crystal  case  theory  remark  result
amorphous MoO3 with 4.1 OH per nm² (a model of molybdenum's native oxide)  reaction C2H5O* + H2O → EtOH + OH* at a full inhibitor layer of ethanol (bound by EtOH + OH* → C2H5O* + H2O; 3.4 per nm²), 1.46 nm² cell  r²SCAN+rVV10  one patch of a glass that a learned potential made  lower bound on the saddle-point imaginary frequency 197 cm^-1; zero-point energy correction to the transition-state energy relative to the separated reactants 0.02 eV
W(110) (clean surface)  reaction SiMe2(tBu)(NMe2) → SiMe2(tBu)* + NMe2* (SiMe2(tBu)(NMe2) = (tert-butyl)(dimethylamino)dimethylsilane), 1.13 nm² cell  r²SCAN+rVV10  -  lower bound on the saddle-point imaginary frequency 85 cm^-1